{"formula": "ZrSrN₂", "sg": "R-3m", "xc": "r2SCAN meta-GGA", "total (electronic + ionic) dielectric constant": 178.1}
{"formula": "Be₃Y₂Si₆O₁₈", "sg": "P6/mcc", "xc": "r2SCAN meta-GGA", "total (electronic + ionic) dielectric constant": 5.8}
{"formula": "BaNdO(BO3)", "sg": "P-62m", "xc": "r2SCAN meta-GGA", "total (electronic + ionic) dielectric constant": 17.7}
{"formula": "lithium metatitanate", "sg": "Pmmn", "xc": "HSE06 hybrid DFT", "total (electronic + ionic) dielectric constant": 38.6, "measured": "Li2TiO3 (phase not stated): static permittivity = 24.01 (ceramic, microwave, sintered with LiF aid at 950 C)"}
{"formula": "MgLi₂F₄", "sg": "Fd-3m", "xc": "r2SCAN meta-GGA", "total (electronic + ionic) dielectric constant": 7.2}
{"formula": "WNbLiO₆", "sg": "R3", "xc": "HSE06 hybrid DFT", "total (electronic + ionic) dielectric constant": 36.2}
{"formula": "Li2HgOBr2", "sg": "Cmc21", "xc": "r²SCAN+rVV10", "total (electronic + ionic) dielectric constant": 7.6}
{"formula": "CaLaN2H", "sg": "R3m", "xc": "r²SCAN+rVV10", "total (electronic + ionic) dielectric constant": 36.6}
{"formula": "Ba₂B₃S₆Br", "sg": "P-6", "xc": "HSE06 hybrid DFT", "total (electronic + ionic) dielectric constant": 6.6}
{"formula": "Be₂LiF₅", "sg": "P2₁", "xc": "r²SCAN+rVV10", "total (electronic + ionic) dielectric constant": 3.8}
{"formula": "indium oxybromide", "sg": "Pmmn", "xc": "r2SCAN meta-GGA", "total (electronic + ionic) dielectric constant": 7.4}
{"formula": "wurtzite zinc oxide", "xc": "r²SCAN+rVV10", "total (electronic + ionic) dielectric constant": 8.9, "measured": "static permittivity = 9 (300 K, bulk)"}
{"formula": "lithium indium telluride", "sg": "P3m1", "xc": "r²SCAN+rVV10", "total (electronic + ionic) dielectric constant": 22.9, "measured": "LiInTe2 (tetragonal, I-42d): static permittivity = 7.9"}
{"formula": "BaLuBiS4", "sg": "Pnma", "xc": "DFT (PBEsol)", "total (electronic + ionic) dielectric constant": 22.1}
{"formula": "NaKO", "sg": "P4/nmm", "xc": "r²SCAN+rVV10", "total (electronic + ionic) dielectric constant": 10.7}
{"formula": "Ag2Te3", "sg": "P21212", "xc": "r²SCAN+rVV10", "total (electronic + ionic) dielectric constant": 20.7}
{"formula": "Na2GeO3", "sg": "Cmc21", "xc": "r2SCAN meta-GGA", "total (electronic + ionic) dielectric constant": 5.7}
{"formula": "NaSeO2F", "sg": "Cc", "xc": "r2SCAN meta-GGA", "total (electronic + ionic) dielectric constant": 7.2}
{"formula": "thallium chloride", "sg": "Cmcm", "xc": "r²SCAN+rVV10", "total (electronic + ionic) dielectric constant": 19.5, "measured": "TlCl (cubic, Pm-3m): static permittivity = 31.9 (at 2 MHz)"}
{"formula": "Sm3NbO7", "sg": "C2221", "xc": "r2SCAN meta-GGA", "total (electronic + ionic) dielectric constant": 29.7}
{"formula": "cesium hexabromobismuthate(III)", "sg": "P4₂/m", "xc": "r²SCAN+rVV10", "total (electronic + ionic) dielectric constant": 8.3}
{"formula": "Mg₃CaCs₄F₁₂", "sg": "R-3m", "xc": "r2SCAN meta-GGA", "total (electronic + ionic) dielectric constant": 6.7}
{"formula": "ZrCl4", "sg": "P2/c", "xc": "r²SCAN+D4", "total (electronic + ionic) dielectric constant": 5.8}
{"formula": "SmSiBO₅", "sg": "P3₁", "xc": "r2SCAN meta-GGA", "total (electronic + ionic) dielectric constant": 10.2}
{"formula": "CdCaBaSb₂", "sg": "Cmc2₁", "xc": "r²SCAN+rVV10", "total (electronic + ionic) dielectric constant": 17.7}
{"formula": "KTaB₂O₆", "sg": "R-3", "xc": "HSE06 hybrid DFT", "total (electronic + ionic) dielectric constant": 10.0}
{"formula": "strontium nitride fluoride", "sg": "R-3m", "xc": "r²SCAN+rVV10", "total (electronic + ionic) dielectric constant": 19.2}
{"formula": "Te₇O₁₂F₄", "sg": "P1", "xc": "r2SCAN meta-GGA", "total (electronic + ionic) dielectric constant": 17.0}
{"formula": "CsCl-type thallium bromide", "xc": "r²SCAN+rVV10", "total (electronic + ionic) dielectric constant": 37.0, "measured": "static permittivity = 29.9"}
{"formula": "scandium carbodiimide", "sg": "P6₃22", "xc": "r2SCAN meta-GGA", "total (electronic + ionic) dielectric constant": 11.3}
{"formula": "MgBF₅", "sg": "Cmc2₁", "xc": "r²SCAN+rVV10", "total (electronic + ionic) dielectric constant": 3.6}
{"formula": "metaboric acid", "sg": "Cc", "xc": "r2SCAN meta-GGA", "total (electronic + ionic) dielectric constant": 5.8, "measured": "HBO2 (HBO2-II, P21/c): static permittivity = 4.21 (ceramic, microwave frequency, 94.7% dense, cold sintered at 120 °C)"}